Computed values

SCAN+rVV10 predicts that the (11-20) surface plane of SrLaAsS (R3m) (film thickness 4.3 Å) has an ionization potential (IP) of 4.0 eV.

HSE06 gives the (100) surface of CaMgSi2P4 (I-4) (12.6 Å film) an ionization potential (IP) of 5.8 eV.

PBEsol predicts that the (11-20) surface plane of ScTlGeBr6 (P312) (film thickness 14.0 Å) has an ionization potential (IP) of 6.4 eV.

r2SCAN predicts that the (110) surface of Pb2Sn4S3Se3 (P2/m) (7.2 Å film) has an ionization potential (IP) of 5.0 eV.

PBEsol predicts that the (10-10) surface plane of FrKI2 (R-3m) (film thickness 12.0 Å) has an ionization potential (IP) of 4.5 eV.

LDA gives the (11-20) surface plane of dilithium sulfide (P63/mmc) (film thickness 3.9 Å) an ionization potential (IP) of 4.9 eV.

HLE17 gives the (1 1 0) surface plane of ZrRhAs (F-43m) (film thickness 4.3 Å) an ionization potential (IP) of 4.6 eV.

rMS-RPBEl predicts that the (110) surface of InGa2Sb3 (Cmc21) (13.0 Å film) has an ionization potential (IP) of 4.5 eV.

HISS gives the (1 0 0) surface plane of RbCl2 (I4/mmm) (film thickness 4.5 Å) an ionization potential (IP) of 7.5 eV.

HSE06+D3(BJ) gives a 2D form of ruthenium triiodide (P-31m) (number of layers: 1) an ionization potential (IP) of 6.1 eV.

r2SCAN+D3(BJ) gives a 2D form of Hf4S5SeTe2 (Pm) (number of layers: 1) an ionization potential (IP) of 5.2 eV.

r2SCAN predicts that the (11-20) surface of TlMnAsI6 (P312) (14.6 Å film) has an ionization potential (IP) of 5.9 eV.

r2SCAN+D4 predicts that the (11-20) surface plane of Al2B3P4As (R3m) (film thickness 6.9 Å) has an ionization potential (IP) of 5.6 eV.

r2SCAN gives the (100) surface of Cs2UO4 (I4/mmm) (4.4 Å film) an ionization potential (IP) of 3.8 eV.

HSE06 gives the (001) surface of DyVO4 (I41/a) (5.6 Å film) an ionization potential (IP) of 8.5 eV.

PBEsol gives a (100)-oriented slab of Ca4GeS5 (~9 Å thick, indexed on the ordered crystal's axes, outermost Ca replaced by Pb) an ionization potential (IP) of 4.4 eV.

LAK gives the (1 1 0) surface plane of PbSn2S2Se (Cmc21) (film thickness 17.0 Å) (remark: doubtful: the cells may differ in a second way, such as a distortion that only some of them made, so their differences needn't come from the stated change) an ionization potential (IP) of 4.7 eV.

sX-LDA gives the (1 0 0) surface plane of Cd2ZnSeTe2 (Cmc21) (film thickness 6.6 Å) an ionization potential (IP) of 6.2 eV.

HSE06 predicts that the (1 0 0) surface plane of PtGeS (Pca21) (film thickness 11.7 Å) has an ionization potential (IP) of 5.3 eV.

r2SCAN+D3(BJ)-ATM+SOC predicts that the (1 1 0) surface plane of Cs5HF4 (I4/m) (film thickness 13.4 Å) has an ionization potential (IP) of 3.2 eV.

LDA predicts that the (11-20) surface of CsRbLa2O4 (P-6m2) (7.4 Å film) has an ionization potential (IP) of 2.9 eV.

r2SCAN predicts that a (001) film of RhAsTe (about 12 Å thick) has an ionization potential (IP) of 4.9 eV.

PBEsol gives the (100) surface of BaSr2O3 (Immm) (7.4 Å film) an ionization potential (IP) of 3.0 eV.

HSE06 gives the (100) surface of AgCd2AlSe4 (I-42m) (9.0 Å film) an ionization potential (IP) of 6.4 eV.